With r2SCAN, we obtain for a neutral Y vacancy in a sheet of Y2GeCl2 (45-atom cell) (remark: doubtful) a work function of 4.4 eV.
With r2SCAN, we obtain for an atomically thin sheet of NbSeSi (P4/nmm, no. 129) (3 layers thick) a work function of 4.6 eV.